Computed values

HSE06 gives SmB3O6 (Pca21) (remark: 4f levels left out) a computed least direct gap of 7.25 eV.

HSE06 gives As4Ga2GeZn (I-42m, tetragonal) a computed least direct gap of 1.17 eV and a computed band gap with spin-orbit coupling of 1.07 eV.

HSE06 gives AsOsS (P21, monoclinic) a computed least direct gap of 2.35 eV and a computed band gap with spin-orbit coupling of 1.95 eV. In the lab, AsOsS (P21/c) shows an optical gap of 1.3 eV (298 K, approximate, diffuse reflectance).

r2SCAN+U gives Cu3HfLiO6Ti (C2, monoclinic) a computed least direct gap of 2.10 eV.

HSE06 gives Al2As4GeZn (I-42m, tetragonal) a computed least direct gap of 1.78 eV and a computed band gap with spin-orbit coupling of 1.49 eV.

HSE06+D3 predicts that Ga3Se2S (C2/m) has a computed least direct gap of 2.70 eV, a density of 4.79 g/cm³ and an energy above competing phases of 29 meV/atom.

r2SCANh gives O8Pt3Sn (P21/c, monoclinic) a computed least direct gap of 1.78 eV, a density of 10.52 g/cm³ and an energy above competing phases of 9 meV/atom.

HSE06 gives Cl4S2SnZn2 (P-4m2, tetragonal) a computed least direct gap of 2.96 eV and a computed band gap with spin-orbit coupling of 2.73 eV.

HSE06 predicts that K3Cu2MgF9 (P4/nbm) has a computed least direct gap of 4.37 eV.

HSE06 gives AlBCaO4 (Pccn, orthorhombic) a computed least direct gap of 6.59 eV.

r2SCAN+rVV10 predicts that Sc2Se4Sn (Pnma, orthorhombic) has a computed least direct gap of 1.28 eV.

HSE06 predicts that Ga2In2O7Zn (P63mc, hexagonal) has a computed least direct gap of 3.01 eV and a computed band gap with spin-orbit coupling of 3.00 eV. Experimentally, Ga2In2O7Zn (amorphous) has a band gap of 3.3 eV (film, nominal composition from sputtering target).

HSE06 gives Co4CuNb3Sn5Zr2 (I-4m2, tetragonal) a computed least direct gap of 0.76 eV.

HSE06 predicts that Br2Hg (R-3m, rhombohedral) has a computed least direct gap of 2.80 eV. As measured, Br2Hg (Cmc21) has a band gap of 3.5 eV (end member of Hg(Br,I)2 series).

HSE06 predicts that AlF6Tl (Fm-3m, cubic) has a computed least direct gap of 5.34 eV and a computed band gap with spin-orbit coupling of 5.35 eV.

HSE06 predicts that AgAl2GaSb2Te2 (P-4m2, tetragonal) has a computed least direct gap of 1.22 eV.